Simulation summary

Compound, Case, Method, Remark, Binding energy (positive if bound) relative to interstitial H 7.0 Å into the 4H-SiC (Fermi level at the VBM of 4H-SiC) [eV], Binding energy (positive if bound) relative to interstitial H 7.0 Å into the 4H-SiC (Fermi level at mid-gap of 4H-SiC) [eV], Binding energy (positive if bound) relative to interstitial H 7.0 Å into the 4H-SiC (Fermi level at the CBM of 4H-SiC) [eV]
C dangling bond with three Si neighbors and an added H atom near the polar 4H-SiC/SiO2 interface, 0.9 Å into the 4H-SiC from its (000-1) carbon-face interface with SiO2 (interface 2), r²SCAN, one site in one model; a lower structure may be missing; the same calculation in HSE06 missed its lab check, 2.94, 4.24, 2.01